At the r²SCAN level, NiAl3 in Cmcm shows a ⟨q_Bader⟩(Ni) of -3.80 e and a ⟨q_Bader⟩(Al) of 1.27 e.

At the r2SCAN+rVV10 level, orthorhombic Gd3UO4Br4 in Amm2 shows a ⟨q_Bader⟩(Gd) of 2.10 e, a ⟨q_Bader⟩(U) of 2.12 e, a ⟨q_Bader⟩(O) of -1.35 e and a ⟨q_Bader⟩(Br) of -0.75 e.

According to r²SCAN, hexagonal magnesium iridium aluminum germanide Mg3IrAl3Ge2 in P-62m has a ⟨q_Bader⟩(Mg) of 1.61 e, a ⟨q_Bader⟩(Ir) of -4.59 e, a ⟨q_Bader⟩(Al) of 1.64 e and a ⟨q_Bader⟩(Ge) of -2.59 e.

At the r2SCAN+rVV10 level, triclinic C16H13IN2O in P-1 shows a ⟨q_Bader⟩(C) of 0.14 e, a ⟨q_Bader⟩(H) of 0.10 e, a ⟨q_Bader⟩(O) of -1.19 e, a ⟨q_Bader⟩(N) of -1.23 e and a ⟨q_Bader⟩(I) of 0.10 e.

At the r²SCAN level, orthorhombic intermetallic CoIr5Ga6 in Cmmm shows a ⟨q_Bader⟩(Co) of 0.01 e, a ⟨q_Bader⟩(Ir) of -0.97 e and a ⟨q_Bader⟩(Ga) of 0.81 e.

According to r²SCAN, CaMg4Si3 in P4/mmm has a ⟨q_Bader⟩(Ca) of 1.42 e, a ⟨q_Bader⟩(Mg) of 1.54 e and a ⟨q_Bader⟩(Si) of -2.52 e.

At the r2SCAN+U level, triclinic magnesium iron oxide Mg10FeO11 in P-1 shows a ⟨q_Bader⟩(Mg) of 1.74 e, a ⟨q_Bader⟩(Fe) of 1.39 e and a ⟨q_Bader⟩(O) of -1.71 e.

At the r²SCAN level, tetragonal intermetallic NiPt6Zn in P4/mmm shows a ⟨q_Bader⟩(Ni) of 0.57 e, a ⟨q_Bader⟩(Pt) of -0.23 e and a ⟨q_Bader⟩(Zn) of 0.81 e.

According to r²SCAN, SrCuMnS3 in P21/m has a ⟨q_Bader⟩(Sr) of 1.53 e, a ⟨q_Bader⟩(Cu) of 0.45 e, a ⟨q_Bader⟩(Mn) of 1.35 e and a ⟨q_Bader⟩(S) of -1.11 e.

According to r2SCAN+U, Mg(VO)4(PO4)4 in P1 has a ⟨q_Bader⟩(Mg) of 1.79 e, a ⟨q_Bader⟩(V) of 2.33 e, a ⟨q_Bader⟩(P) of 3.89 e and a ⟨q_Bader⟩(O) of -1.33 e.

According to r²SCAN, tetragonal titanium palladium indium antimonide Ti2Pd2InSb in I-42d has a ⟨q_Bader⟩(Ti) of 1.46 e, a ⟨q_Bader⟩(Pd) of -1.38 e, a ⟨q_Bader⟩(In) of 0.05 e and a ⟨q_Bader⟩(Sb) of -0.20 e.

According to r²SCAN, Ca3Ag8Au in R3m has a ⟨q_Bader⟩(Ca) of 1.39 e, a ⟨q_Bader⟩(Ag) of -0.43 e and a ⟨q_Bader⟩(Au) of -0.75 e.

According to r2SCAN+rVV10, rhombohedral cesium rubidium gold chloride CsRbAuCl in R3m has a ⟨q_Bader⟩(Cs) of 0.81 e, a ⟨q_Bader⟩(Rb) of 0.82 e, a ⟨q_Bader⟩(Au) of -0.78 e and a ⟨q_Bader⟩(Cl) of -0.85 e.

At the r²SCAN level, tetragonal intermetallic Pd3Pt5 in P4/mmm shows a ⟨q_Bader⟩(Pd) of 0.14 e and a ⟨q_Bader⟩(Pt) of -0.08 e.

According to r2SCAN+U+rVV10, orthorhombic cesium thallium copper bromide Cs2TlCuBr5 in Cmc2_1 has a ⟨q_Bader⟩(Cs) of 0.84 e, a ⟨q_Bader⟩(Tl) of 0.84 e, a ⟨q_Bader⟩(Cu) of 0.56 e and a ⟨q_Bader⟩(Br) of -0.61 e.

According to r2SCAN+rVV10, orthorhombic Ag2MnGeSe4 in Pmn2_1 has a ⟨q_Bader⟩(Ag) of 0.33 e, a ⟨q_Bader⟩(Mn) of 1.13 e, a ⟨q_Bader⟩(Ge) of 1.05 e and a ⟨q_Bader⟩(Se) of -0.71 e.

According to r²SCAN, Y2Rh5Sb2 in P4/mmm has a ⟨q_Bader⟩(Y) of 1.77 e, a ⟨q_Bader⟩(Rh) of -0.69 e and a ⟨q_Bader⟩(Sb) of -0.04 e.

According to r²SCAN, monoclinic intermetallic LaPt2Zn3 in C2/m has a ⟨q_Bader⟩(La) of 1.68 e, a ⟨q_Bader⟩(Pt) of -1.32 e and a ⟨q_Bader⟩(Zn) of 0.32 e.

At the r²SCAN level, monoclinic cobalt tin arsenide CoSnAs in P2_1/c shows a ⟨q_Bader⟩(Co) of -0.21 e, a ⟨q_Bader⟩(Sn) of 0.51 e and a ⟨q_Bader⟩(As) of -0.29 e.

According to r2SCAN+rVV10, monoclinic tin selenide SnSe5 in C2/m has a ⟨q_Bader⟩(Sn) of 1.35 e and a ⟨q_Bader⟩(Se) of -0.27 e.

According to r2SCAN+rVV10, C10H8N2 in P21/c has a ⟨q_Bader⟩(C) of 0.27 e, a ⟨q_Bader⟩(H) of 0.06 e and a ⟨q_Bader⟩(N) of -1.61 e.

According to r²SCAN, monoclinic nickel tin sulfide Ni3SnS4 in C2 has a ⟨q_Bader⟩(Ni) of 0.58 e, a ⟨q_Bader⟩(Sn) of 1.41 e and a ⟨q_Bader⟩(S) of -0.79 e.

At the r2SCAN+rVV10 level, triclinic C20H16Cl6N4O4 in P-1 shows a ⟨q_Bader⟩(C) of 0.38 e, a ⟨q_Bader⟩(H) of 0.19 e, a ⟨q_Bader⟩(O) of -1.21 e, a ⟨q_Bader⟩(N) of -1.08 e and a ⟨q_Bader⟩(Cl) of -0.26 e.

At the r²SCAN level, tetragonal intermetallic URhGa5 in P4/mmm shows a ⟨q_Bader⟩(U) of 1.23 e, a ⟨q_Bader⟩(Rh) of -1.06 e and a ⟨q_Bader⟩(Ga) of -0.03 e.